crystal & space group & case & theory & remark & result \\
\hline
Ga$_{5}$NP$_{4}$ & I$\bar{4}$ & - & r2SCAN+D4 & doubtful: it includes the strain energy of another functional's geometry & ΔH$_{f}$ -0.48 eV/atom \\
V$_{6}$MnIn & Pm$\bar{3}$ & Ti on the Mn site, 1 in 4 & DFT (r2SCAN) & - & cell length a 4.812 Å; ⟨d$_{NN}$⟩ (dopant site, 12-fold coordination) 2.745 Å; relative change in volume per atom 1.866 % \\